Computed values

Task: estimate the r2SCAN+rVV10 result for the (100) face of orthorhombic SrBaAs$_3$ (No. 52).
Answer: surface energy 0.4 J/m2